Calculated properties

1. ordered Hf$_{0.5}$Zr$_{0.5}$O$_2$ [P-1], B$_\text{O}$, ordered alloy, host site 2i (neighbors: 1 × Hf, 2 × Zr, 1 × O, ⟨d⟩ = 2.20 Å): r2SCAN Bader charge on B for defect charge state q = +5 2.40 e, Bader charge on B for defect charge state q = +3 1.29 e, Bader charge on B for defect charge state q = +1 0.25 e, Bader charge on B for defect charge state q = 0 -0.40 e, Bader charge on B for defect charge state q = -1 -0.75 e, Bader charge on B for defect charge state q = -3 -1.70 e
2. polar orthorhombic ZrO$_2$, B$_\text{O}$, 4a site, nearest neighbours 4 Zr + 3 O, d$_{avg}$ = 2.35 Å: r2SCAN Bader charge on B for defect charge state q = +3 1.37 e, Bader charge on B for defect charge state q = +1 0.35 e, Bader charge on B for defect charge state q = -3 -1.60 e
3. rutile GeO$_2$, B$_\text{i}$: r2SCAN Bader charge on B for defect charge state q = +3 2.42 e, Bader charge on B for defect charge state q = +1 1.76 e
4. ferroelectric orthorhombic HfO$_2$, B$_\text{O}$, 4a site, nearest neighbours 3 Hf + 1 O, d$_{avg}$ = 2.21 Å: r2SCAN Bader charge on B for defect charge state q = -3 -1.83 e